* ZrO₂ in the tetragonal P42/nmc phase with 9.38% silicon substitution on the cation sublattice, zero stress, one Zr₂₉Si₃O₆₄ special quasirandom structure (SQS): HSE06 on r²SCAN+rVV10 geometries (remark: the same calculation in r2SCAN+rVV10 missed its lab check) energy relative to the antipolar Pbca phase -120.2 meV per formula unit
* P42/nmc ZrO₂ with 12.5 cation% Si layered plane by plane into adjacent cation planes normal to the polar phase's b-axis, Zr₂₈Si₄O₆₄ supercell, cell shape and volume relaxed to zero stress: r²SCAN+rVV10 (remark: this method missed its lab check) energy relative to the antipolar Pbca phase -174.4 meV per formula unit
* Si-doped orthorhombic Pbcn Hf₀.₅Zr₀.₅O₂ with 12.5% of cation sites doped, zero stress, one Hf₁₄Zr₁₄Si₄O₆₄ special quasirandom structure (SQS): PBEsol (remark: not checked against measurements) energy relative to the antipolar Pbca phase -71.0 meV per formula unit
* Hf₀.₅Zr₀.₅O₂ in the tetragonal P42/nmc phase with 37.5% cerium substitution on the cation sublattice, zero stress, one Ce₁₂Hf₁₀Zr₁₀O₆₄ special quasirandom structure (SQS): HSE06 on r²SCAN+rVV10 geometries (remark: the same calculation in r2SCAN+rVV10 missed its lab check) energy relative to the antipolar Pbca phase -19.6 meV per formula unit
* P42/nmc ZrO₂ with 12.5 cation% Ge layered plane by plane into adjacent cation planes normal to the polar phase's c-axis, Zr₂₈Ge₄O₆₄ supercell, cell shape and volume relaxed to zero stress: LDA (remark: the same calculation in r2SCAN+rVV10 missed its lab check) energy relative to the antipolar Pbca phase -119.9 meV per formula unit